PdPt12Zn3 (space group P4/mmm)
functional: r²SCAN
reflectivity for light of wavelength 450 nm: 61 %
reflectivity for light of wavelength 550 nm: 69 %
reflectivity for light of wavelength 633 nm: 71 %
reflectivity for light of wavelength 650 nm: 72 %

AgGaSe2 (space group Pmn21)
functional: r2SCAN+rVV10
reflectivity for light of wavelength 450 nm: 25 %
reflectivity for light of wavelength 550 nm: 30 %
reflectivity for light of wavelength 633 nm: 29 %
reflectivity for light of wavelength 650 nm: 29 %

LaMgRuIn3 (space group Pmma)
functional: r²SCAN
reflectivity for light of wavelength 450 nm: 53 %
reflectivity for light of wavelength 550 nm: 54 %
reflectivity for light of wavelength 633 nm: 56 %
reflectivity for light of wavelength 650 nm: 56 %

LaNi3Cu9 (space group C2/m)
functional: r²SCAN
reflectivity for light of wavelength 450 nm: 56 %
reflectivity for light of wavelength 550 nm: 59 %
reflectivity for light of wavelength 633 nm: 60 %
reflectivity for light of wavelength 650 nm: 61 %

ordered NiRhGe0.5Si0.5 (space group P4mm)
functional: r²SCAN
reflectivity for light of wavelength 450 nm: 44 %
reflectivity for light of wavelength 550 nm: 47 %
reflectivity for light of wavelength 633 nm: 49 %
reflectivity for light of wavelength 650 nm: 49 %

Ti3Pd2Al2 (space group R-3m)
functional: r²SCAN
reflectivity for light of wavelength 450 nm: 47 %
reflectivity for light of wavelength 550 nm: 52 %
reflectivity for light of wavelength 633 nm: 52 %
reflectivity for light of wavelength 650 nm: 52 %

ThMn2Si2 (space group I4/mmm)
functional: r²SCAN
reflectivity for light of wavelength 450 nm: 48 %
reflectivity for light of wavelength 550 nm: 50 %
reflectivity for light of wavelength 633 nm: 55 %
reflectivity for light of wavelength 650 nm: 55 %

FeCoGaAl (space group I-4m2)
functional: r²SCAN
reflectivity for light of wavelength 450 nm: 44 %
reflectivity for light of wavelength 550 nm: 49 %
reflectivity for light of wavelength 633 nm: 55 %
reflectivity for light of wavelength 650 nm: 55 %

La6SbAs3Se2 (space group C2/m)
functional: r2SCAN+rVV10
reflectivity for light of wavelength 450 nm: 30 %
reflectivity for light of wavelength 550 nm: 30 %
reflectivity for light of wavelength 633 nm: 29 %
reflectivity for light of wavelength 650 nm: 28 %

TiNb2Rh3 (space group Cmmm)
functional: r²SCAN
reflectivity for light of wavelength 450 nm: 56 %
reflectivity for light of wavelength 550 nm: 57 %
reflectivity for light of wavelength 633 nm: 58 %
reflectivity for light of wavelength 650 nm: 58 %

Nb5Pt4Zn (space group P4/mmm)
functional: r²SCAN
reflectivity for light of wavelength 450 nm: 55 %
reflectivity for light of wavelength 550 nm: 60 %
reflectivity for light of wavelength 633 nm: 63 %
reflectivity for light of wavelength 650 nm: 63 %

Fe4Rh5Au (space group P4/mmm)
functional: r²SCAN
reflectivity for light of wavelength 450 nm: 60 %
reflectivity for light of wavelength 550 nm: 60 %
reflectivity for light of wavelength 633 nm: 59 %
reflectivity for light of wavelength 650 nm: 59 %

SrCa6Mg5 (space group Cmmm)
functional: r²SCAN
reflectivity for light of wavelength 450 nm: 60 %
reflectivity for light of wavelength 550 nm: 64 %
reflectivity for light of wavelength 633 nm: 69 %
reflectivity for light of wavelength 650 nm: 70 %

VCu2 (space group P6/mmm)
functional: r²SCAN
reflectivity for light of wavelength 450 nm: 65 %
reflectivity for light of wavelength 550 nm: 59 %
reflectivity for light of wavelength 633 nm: 62 %
reflectivity for light of wavelength 650 nm: 63 %

NiPd5Al6 (space group Immm)
functional: r²SCAN
reflectivity for light of wavelength 450 nm: 34 %
reflectivity for light of wavelength 550 nm: 30 %
reflectivity for light of wavelength 633 nm: 69 %
reflectivity for light of wavelength 650 nm: 74 %

ordered Sr0.5Ca0.5IrSi (space group P4mm)
functional: r²SCAN
reflectivity for light of wavelength 450 nm: 33 %
reflectivity for light of wavelength 550 nm: 43 %
reflectivity for light of wavelength 633 nm: 46 %
reflectivity for light of wavelength 650 nm: 47 %

Ba2ScZrSe6 (space group Fm-3m)
functional: r2SCAN+rVV10
reflectivity for light of wavelength 450 nm: 37 %
reflectivity for light of wavelength 550 nm: 30 %
reflectivity for light of wavelength 633 nm: 30 %
reflectivity for light of wavelength 650 nm: 30 %

Ca3Mg4 (space group I4/mmm)
functional: r²SCAN
reflectivity for light of wavelength 450 nm: 77 %
reflectivity for light of wavelength 550 nm: 77 %
reflectivity for light of wavelength 633 nm: 76 %
reflectivity for light of wavelength 650 nm: 75 %

FeAlSi (space group I4mm)
functional: r²SCAN
reflectivity for light of wavelength 450 nm: 48 %
reflectivity for light of wavelength 550 nm: 45 %
reflectivity for light of wavelength 633 nm: 44 %
reflectivity for light of wavelength 650 nm: 43 %

Y6MgIn (space group P4/mmm)
functional: r²SCAN
reflectivity for light of wavelength 450 nm: 40 %
reflectivity for light of wavelength 550 nm: 54 %
reflectivity for light of wavelength 633 nm: 60 %
reflectivity for light of wavelength 650 nm: 61 %

Hf3CuAu2Zn3 (space group P-62m)
functional: r²SCAN
reflectivity for light of wavelength 450 nm: 49 %
reflectivity for light of wavelength 550 nm: 57 %
reflectivity for light of wavelength 633 nm: 60 %
reflectivity for light of wavelength 650 nm: 60 %

UNi4Sn (space group F-43m)
functional: r²SCAN
reflectivity for light of wavelength 450 nm: 55 %
reflectivity for light of wavelength 550 nm: 55 %
reflectivity for light of wavelength 633 nm: 51 %
reflectivity for light of wavelength 650 nm: 51 %

ZrIr3B4 (space group P63/m)
functional: r²SCAN
reflectivity for light of wavelength 450 nm: 46 %
reflectivity for light of wavelength 550 nm: 49 %
reflectivity for light of wavelength 633 nm: 49 %
reflectivity for light of wavelength 650 nm: 49 %

HfRuPdGa (space group I-4m2)
functional: r²SCAN
reflectivity for light of wavelength 450 nm: 46 %
reflectivity for light of wavelength 550 nm: 48 %
reflectivity for light of wavelength 633 nm: 49 %
reflectivity for light of wavelength 650 nm: 51 %

La3RuAg2 (space group P2/m)
functional: r²SCAN
reflectivity for light of wavelength 450 nm: 53 %
reflectivity for light of wavelength 550 nm: 57 %
reflectivity for light of wavelength 633 nm: 54 %
reflectivity for light of wavelength 650 nm: 54 %

AgMnS2 (space group P63/mmc)
functional: r²SCAN
reflectivity for light of wavelength 450 nm: 34 %
reflectivity for light of wavelength 550 nm: 31 %
reflectivity for light of wavelength 633 nm: 27 %
reflectivity for light of wavelength 650 nm: 27 %

SrPdSbO6 (space group P312)
functional: r²SCAN
reflectivity for light of wavelength 450 nm: 20 %
reflectivity for light of wavelength 550 nm: 15 %
reflectivity for light of wavelength 633 nm: 13 %
reflectivity for light of wavelength 650 nm: 13 %

MgRhCuAg (space group F-43m)
functional: r²SCAN
reflectivity for light of wavelength 450 nm: 51 %
reflectivity for light of wavelength 550 nm: 53 %
reflectivity for light of wavelength 633 nm: 61 %
reflectivity for light of wavelength 650 nm: 62 %

ScTaRu2 (space group P4/mmm)
functional: r²SCAN
reflectivity for light of wavelength 450 nm: 51 %
reflectivity for light of wavelength 550 nm: 53 %
reflectivity for light of wavelength 633 nm: 53 %
reflectivity for light of wavelength 650 nm: 52 %

HfTaNb2 (space group P4/mmm)
functional: r²SCAN
reflectivity for light of wavelength 450 nm: 44 %
reflectivity for light of wavelength 550 nm: 46 %
reflectivity for light of wavelength 633 nm: 66 %
reflectivity for light of wavelength 650 nm: 68 %

AgPdF4 (space group I4/mcm)
functional: r²SCAN
reflectivity for light of wavelength 450 nm: 9 %
reflectivity for light of wavelength 550 nm: 23 %
reflectivity for light of wavelength 633 nm: 19 %
reflectivity for light of wavelength 650 nm: 18 %

SrAu4ZnAl2 (space group R-3m)
functional: r²SCAN
reflectivity for light of wavelength 450 nm: 62 %
reflectivity for light of wavelength 550 nm: 68 %
reflectivity for light of wavelength 633 nm: 72 %
reflectivity for light of wavelength 650 nm: 74 %